DFT results

With DFT (PBE), we obtain for NbScBa2O6 [P4/mmm, no. 123] a calculated minimum direct band gap of 0.631 eV.

Calculations on Ge2ZrTiO6 [I4mm, no. 107] with r2SCAN meta-GGA yield a harmonic average of the effective mass of holes over crystal directions of 0.678 m_e.

With DFT (PBE), we obtain for NbTaLi2O6 [R-3, no. 148] (at p = 2.5 GPa) a unit-cell edge length a of 5.177 angstrom, a cell length c of 13.79 angstrom, a ρ of 5.970 g/cm3, an average nearest-neighbor distance of 1.984 angstrom, a shortest bond length from O to its first coordination sphere of 1.983 angstrom and a longest O bond length in the first coordination shell of 1.994 angstrom.

Calculations on a sheet of LiSbSe2 with DFT (PBE) yield a lowest ω_opt(Γ) (< 0 if imaginary) of -63.68 cm^-1.